DFT results

| crystal | case | theory | remark | result |
|---|---|---|---|---|
| excess fluorine atom in a-TiSi | mean over sampled cells, zero-point vibrations neglected | DFT (r2SCAN) | not checked against measurements; a saddle's energy may be too low, if the glass itself settled; for H in metallic glasses such barriers are mostly above the measured ones; a learned potential made the glass | permeability activation energy EΦ per atom referenced to F₂(g) -1.37 eV |
| aqueous cleavage of the Si-H bond of Si-H at a corner of a ten-atom cage cut from silicon and capped with H, as on a (111) face (a cluster model of silicon) by F⁻ | 3 additional explicit water molecules, 1 M etchant, associative mechanism | PBE0-D3(BJ)/SMD//B3LYP-D4 | this method missed its lab check | free energy of the pre-reaction complex with respect to the isolated reactants at 25 °C 32.1 kJ mol⁻¹; activation free energy from the separated reactants to the first transition state (Si–F bond formation) at 25 °C 64.1 kJ mol⁻¹; free-energy difference at 25 °C (first intermediate, an adduct, minus separated reactants) 57.8 kJ mol⁻¹; Gibbs energy of the Si–H cleavage transition state (TS2) at 25 °C measured from the reactants at infinite separation 135.9 kJ mol⁻¹; ΔG of the second intermediate vs. separated reactants (bond broken, new group bound to the center, 25 °C) 136.4 kJ mol⁻¹; Gibbs free energy of TS3 (2 H transfers) relative to the separated reactants at 25 °C 139.3 kJ mol⁻¹ |
| single V adatom on a free-standing pristine 1H-MoTe₂ monolayer | adsorption configuration, supercell of 63 atoms excluding the adatom | r²SCAN+rVV10 | - | absolute HOMO level on the vacuum scale, atom side -4.05 eV; E_LUMO vs. vacuum level on the side with the atom -3.62 eV |
| 4H-SiC | Si_C-V_C pair, 4H polytype, charge -1, spin 1/2, on the quasi-cubic site of C and the quasi-cubic site of C, about C1 symmetry, nucleus: C with 4 Si at 1.86 to 1.90 Å, 4.79 Å from the atom with the most spin | r²SCAN on HSE06 geometries | - | ∫(ρ↑ − ρ↓) dV over the atom's Voronoi cell 0.019 electrons |
| gas-phase dissociative ionization e⁻ + AuMe → Au + CH3⁺ + 2 e⁻ | - | r²SCAN-D4//ωB97X-D3(BJ) | not checked against measurements | thermochemical threshold at 0 K 12.86 eV |
| substitutional N on the O site in amorphous In-Ga-O (In:Ga = 1:1) | site-averaged | HSE06 (relaxed in HSE06) | a learned potential made the glass; not checked against measurements, and a related check on crystals missed; the RPA puts such levels lower in energy | trap depth Ec − Et (+/-) 0.77 eV |
| yttrium–gallium co-doped tetragonal Hf₀.₅Zr₀.₅O₂ (P42/nmc), on 3.12% and 3.12% of cation sites respectively, with 1.56% of O sites vacant as compensation | unstressed, disorder represented by a single Hf₁₅Zr₁₅YGaO₆₃ quasirandom cell | hybrid DFT (HSE06) | not checked against measurements; the tetragonal cell is distorted, and is tetragonal only on average | tr(ε∞)/3 4.51 |
| amorphous In-Zn oxide (In:Zn = 1:5) | O atom (bonded to 1 In and 3 Zn; 3.54 Å from the defect) at an O vacancy holding one H (charge +1; as H on metal; the missing O was bonded to 4 Zn; nearest metals Zn at 2.0 Å, Zn at 2.1 Å, Zn at 2.2 Å, Zn at 2.6 Å and Zn at 3.6 Å) | DFT (r2SCAN) | not checked against measurements; a learned potential made the glass; includes a lasting rearrangement of the glass; without the cell's charged background, about 0.2 eV higher per unit of positive charge; with the core hole its sign may differ | ΔEB(O 1s, initial state) with respect to the pristine-film O average -0.08 eV; initial-state contribution to the O 1s binding energy shift, referenced to the same atom with no defect present -0.28 eV |